DFT results

With LDA, we obtain for Na9Sn4 (space group Cmcm) (remark: doubtful: it includes the strain energy of another functional's geometry) a formation enthalpy of -0.18 eV/atom.
With optB88-vdW, we obtain for GeSc$_4$Te$_7$ (space group No. 164) a formation enthalpy of -1.08 eV/atom.
Calculations on InAlPSb (space group P3m1) with GGA-PBE yield a formation enthalpy of -0.15 eV/atom.
Calculations on AgCo (space group R-3m) with GGA-PBE yield a formation enthalpy of 0.43 eV/atom.